First-principles data

tetragonal GaAl$_6$As$_7$ (I$\bar{4}$m2, no. 119), neutral interstitial lithium atom (Li$_{\mathrm{i}}$), 28-atom cell, from the pure elements; SCAN+rVV10 (remark: doubtful: it includes the strain energy of another functional's geometry); formation energy: 0.44 eV
A15 V$_3$Co, zinc on the vanadium site (Zn$_{\mathrm{V}}$), 1 in 24; SG4 (remark: doubtful: it includes the strain energy of another functional's geometry); substitution energy: 0.78 eV
TaV5Rh2 (P-4m2), Mo substituting for Ta, 1 in 4; HSE06; density of states within about 0.4 eV of the Fermi level: 0.587 states/eV per atom
rhombohedral Ta$_2$Cr$_2$O$_{11}$ (R$\bar{3}$m, no. 166), sheet, 1 layer; HSE06+D3; cleavage energy: 0.28 J/m²
hexagonal Y$_2$NiAs$_2$ (P6$_3$/mmc, no. 194); PBEsol; elastic constant C33: 132.1 GPa; elastic constant C44: 68.45 GPa; Poisson's ratio (Hill average): 0.276; longitudinal speed of sound in a polycrystal: 5.236 km/s; transverse speed of sound in a polycrystal: 2.912 km/s; elastic Debye temperature: 355.6 K
monoclinic ordered W$_{0.75}$Mo$_{0.25}$ (C2/m, no. 12), lead on the molybdenum site (Pb$_{\mathrm{Mo}}$), 1 in 8; HSE06 (remark: doubtful); substitution energy: 2.76 eV
TiMo5IrAg (Pmm2), Cd substituting for Ag, 1 in 4; PET-OMAD-S (machine-learned potential); substitution energy: -0.15 eV
orthorhombic MgZn$_2$NiO$_4$ (Cmmm, no. 65); OFR2; volume: 9.4 Å³ per atom
orthorhombic Mg$_4$Sn$_3$ (Immm, no. 71); MACE-MPA-0 (machine-learned potential); formation energy: -0.11 eV per atom
(010)-oriented orthorhombic SrCaAuAl surface (Amm2, no. 38), 6.5 Å film; r2SCAN; mean distance to the nearest neighbour: 2.890 Å; distance between the film's outermost nuclei: 4.549 Å; shortest distance between two atoms: 2.549 Å
(110)-oriented cubic MgPtPdGe surface (F$\bar{4}$3m, no. 216), 6.6 Å film; r2SCAN; work function: 4.43 eV
(100)-oriented tetragonal YScSi surface (I4/mmm, no. 139), 8.3 Å film; MS1; work function: 3.22 eV
RuCd6 (Fm-3m); PET-OMat-S (machine-learned potential); volume: 21.3 Å³ per atom
Rh2CoSb (I4/mmm), (100) surface, 5.9 Å film; r2SCAN; surface energy: 1.74 J/m²
A15 V$_3$Ni, molybdenum on the vanadium site (Mo$_{\mathrm{V}}$), 1 in 24; PET-MAD-S 1.6 (machine-learned potential); substitution energy: 0.17 eV
trigonal Pt$_2$ZnGa$_2$ (P$\bar{3}$m1, no. 164), silver on the platinum site (Ag$_{\mathrm{Pt}}$), 16.7% Ag; r2SCAN+SOC; density of states within about 0.4 eV of the Fermi level: 0.246 states/eV per atom
Ag2AuIn (P3m1), (11-20) surface, 9.0 Å film; PBEsol; work function: 4.33 eV
tetragonal Ti$_3$RuPd$_4$ (P4/mmm, no. 123); PBEsol; density of states within about 0.2 eV of the Fermi level: 0.560 states/eV per atom
InSeO3F (100) (P-1), 8.2-Å-thick slab; LDA; ionization potential: 7.92 eV
Sn3Ge2Si7 (Cm); PET-MAD-S 1.6 (machine-learned potential); bulk modulus: 69 GPa
monoclinic Ag$_2$Ga$_2$STe$_3$ (C2, no. 5), phosphorus on the tellurium site (P$_{\mathrm{Te}}$) (site 1 of 2), 1 in 12; PBEsol; substitution energy: 0.85 eV
(100)-oriented tetragonal TiVW surface (P4/nmm, no. 129), 6.2 Å film; PET-OMAD-S (machine-learned potential); surface energy: 2.71 J/m²
trigonal ZnBi$_2$O$_6$ (P$\bar{3}$1m, no. 162), neutral native bismuth interstitial (Bi$_{\mathrm{i}}$), 27-atom cell, from the pure elements; LDA (remark: doubtful: it includes the strain energy of another functional's geometry); formation energy: -3.74 eV
(11$\bar{2}$0)-oriented hexagonal Ca$_2$AgAuAs$_2$ surface (P$\bar{6}$m2, no. 187), 8.8 Å film; r2SCAN+SOC; electron affinity: 3.45 eV
cubic Fe$_3$Sn (Fm$\bar{3}$m, no. 225); PBEsol+DMFT; largest lasting moment of a d shell in the paramagnet: 2.423 μB; largest instantaneous moment of a d shell: 2.656 μB
monoclinic BeZnI$_4$ (C2, no. 5), tellurium on the iodine site (Te$_{\mathrm{I}}$), 1 in 24; BEEF-vdW (remark: doubtful: it includes the strain energy of another functional's geometry); substitution energy: 1.73 eV
tetragonal V$_5$Ga$_3$ (I$\bar{4}$m2, no. 119); PET-OMAD-S (machine-learned potential); volume: 13.4 Å³ per atom
tetragonal ordered Sn$_{0.25}$Ge$_{0.75}$ (I$\bar{4}$2d, no. 122), gallium on the tin site (Ga$_{\mathrm{Sn}}$), 1 in 8; HSE06; density of states within about 0.4 eV of the Fermi level: 0.122 states/eV per atom
(110)-oriented tetragonal NbPdGa surface (I4mm, no. 107), 12.3 Å film; HSE06; calculated band gap: 0.00 eV
orthorhombic Hf$_2$Nb$_2$CN$_2$ (Imm2, no. 44), neutral niobium-site vacancy (V$_{\mathrm{Nb}}$) (5-fold site), 35-atom cell, from the pure elements; PET-OMAD-S (machine-learned potential); formation energy: 3.92 eV
tetragonal ZrPd$_5$Zn$_4$ (P4/mmm, no. 123), aluminum on the zinc site (Al$_{\mathrm{Zn}}$) (site 2 of 2), 1 in 16; r2SCAN+SOC; density of states within about 0.4 eV of the Fermi level: 0.415 states/eV per atom
InGaTe3 (P21/c), (010) surface, 8.1 Å film; HSEsol+SOC; calculated smallest direct gap: 1.551 eV